Calculated properties

α-Al2O3, H-O pair (H_i–O_i), charge 0, spin 1/2, about C1 symmetry, nucleus: Al with 6 O at 1.82 to 2.04 Å, 2.31 Å from the atom with the most spin; r2SCAN on HSE06 geometries (remark: this charge is never the stable one; the isotropic part lacks core polarization); a_iso(²⁷Al): -10.9 MHz; ²⁷Al dipolar hyperfine coupling b (A_∥ = a_iso + 2b): 0.75 MHz
wurtzite AlN (#186), missing N atom (v_N), charge 0, spin 1/2, about Cs symmetry, nucleus: Al with 4 N at 1.88 to 1.90 Å, 5.89 Å from the atom with the most spin, mean of 2 alike; DD-PBE0 on HSE06 geometries (remark: the isotropic part lacks core polarization); a_iso(²⁷Al): 9.90 MHz; ²⁷Al dipolar hyperfine coupling b (A_∥ = a_iso + 2b): 1.02 MHz